Simulation summary

When a pair made of C at the N position and S at the N position (C_N–S_N) in zinc-blende boron nitride (charge state +1, Cs symmetry) is calculated with PBEsol at r2SCAN's lattice, the C–B separation averaged over 3 neighbours of the defect's carbon atom (96-site supercell, single-k-point sampling) is 1.572 Å.